According to GGA-PBE, Zr substituting for Y in YSc2AlN4 (P2/m) (1 in 4) has a computed maximum bandgap in the neighbourhood of the Fermi energy of 0.261 eV and a computed ε(lowest unoccupied) − ε(highest occupied) of 0.000 eV. As measured, SnO2 (phase not stated) has a band gap of 3.6 eV (macroscopic bulk). According to GGA-PBEsol, anatase-type SnO2 (I41/amd) has a computed maximum bandgap in the neighbourhood of the Fermi energy of 1.032 eV and a computed ε(lowest unoccupied) − ε(highest occupied) of 1.032 eV.